Computed values

1. InBiGaAlSb4 (space group Aem2): PET-OMat-S (machine-learned potential) V/N 35 A^3/atom
2. MgGe2SnO5 (space group P3m1): r2SCAN+rVV10 ΔHf -1.5 eV per atom